{"compound": "monoclinic COTi3", "space_group": "C2/c", "method": "r2SCAN", "calculated band gap [eV]": 0.0}
{"compound": "Ca3(BO3)P", "space_group": "P63/mmc", "method": "r2SCAN", "calculated band gap [eV]": 3.0}
{"compound": "tetragonal AlCdInS4", "space_group": "I-4", "method": "r2SCAN", "calculated band gap [eV]": 2.7, "experiment": "AlCdInS4 (hexagonal): band gap 3.2 eV"}
{"compound": "spinel MgS4Y2", "space_group": "Fd-3m", "method": "HSE06", "calculated band gap [eV]": 2.8, "experiment": "MgS4Y2 (monoclinic): band gap 2.38 eV"}
{"compound": "tetragonal Ag2CaS4Sn", "space_group": "P-42m", "method": "HSE06", "calculated band gap [eV]": 1.8}
{"compound": "tetragonal HfO6Pb2Ti", "space_group": "I4mm", "method": "HSE06", "calculated band gap [eV]": 3.4}
{"compound": "triclinic Bi2FeGaO6", "space_group": "P1", "method": "HSE06", "calculated band gap [eV]": 3.3}
{"compound": "wurtzite gallium arsenide", "method": "HSE06", "calculated band gap [eV]": 1.4, "experiment": "GaAs (phase not stated): band gap 1.42 eV (298 K, direct, intrinsic)"}
{"compound": "MoRhP", "space_group": "Pnma", "method": "r2SCAN", "calculated band gap [eV]": 0.0}
{"compound": "monoclinic AlCl6Cr", "space_group": "C2", "method": "HSE06", "calculated band gap [eV]": 4.0}
{"compound": "triclinic CoSeO4·5H2O", "space_group": "P-1", "method": "HSE06", "calculated band gap [eV]": 4.4}
{"compound": "orthorhombic CsH3Li2O3", "space_group": "Cmcm", "method": "HSE06", "calculated band gap [eV]": 5.8}